Formula, Space group, System, Theory, Theoretical E_gap (HOMO-LUMO) [eV]
Al₂NP, No. 156, "neutral Al-on-P antisite defect, 36-atom cell", DFT (PBE), 0.000
Al₄GaAs₃Sb₂, No. 8, "Sn substituting for Sb (site 1 of 2), 1 in 6", PBEsol+D3(BJ), 0.000
Ga₅InAs₆, No. 6, "Ge substituting for As (site 2 of 6), 1 in 24", rev-vdW-DF2, 0.000
SiGe7, R3m, "neutral Ge vacancy (site 3 of 3), under +1.6% of biaxial strain in the (111) plane, 32-atom cell", DFT (PBEsol), 0.000